First-principles data

According to r2SCAN, SrMg2N2 (P-3m1) has a density-of-states mass of the electrons of 0.51 mₑ, a density-of-states mass of the holes of 3.65 mₑ, an electrons' least distance to the next band, among the states near their edge of 2.13 eV, an electron mass in the lightest direction of 0.36 mₑ, an electron mass in the heaviest direction of 0.48 mₑ and a distance from the electrons' edge to the other spin's of 0.00 eV.
At the PBEsol level, the (001) surface of Sr5Tl3 (I4/mcm) shows a work function of 2.91 eV.
At the r²SCAN+rVV10 level, the (011) surface of Hg3Cd8TcTe12 (P1) (remark: perhaps lowered by a distortion) shows a surface energy of 0.47 J/m².
According to r2SCAN, AcPt3 (Pm-3m) has a net magnetic moment of 0.00 μB per atom.
At the r²SCAN, from the Fermi surface level, Y3Ni6Ge2 (Im-3m) shows a mean plasma frequency of 1.34 eV.
At the r²SCAN+rVV10 level, Ca3PbTe4 (Cmmm) shows a static permittivity that screens a point charge of 17.5.
At the r2SCAN level, ZnMn3O7 (R-3) shows a formation energy of -1.94 eV per atom.
According to r²SCAN+rVV10, KCuHfTe3 (Cmcm) has a density of 6.43 g/cm³, an energy above competing phases of 5 meV/atom and a cohesive energy of 4.11 eV/atom.
According to r2SCAN, Sr2La2CoFeO8 (Cmmm) has a calculated band gap of 1.56 eV.
At the HSE06 level, stannite Cu2BeSnS4 shows a calculated band gap of 1.29 eV.
According to r²SCAN+rVV10, W11MoO36 (P1) has a shear modulus of 55 GPa and a Young's modulus of 121 GPa.
According to HSE06, orthorhombic CaNbO3 has a net magnetic moment of 0.00 μB per atom.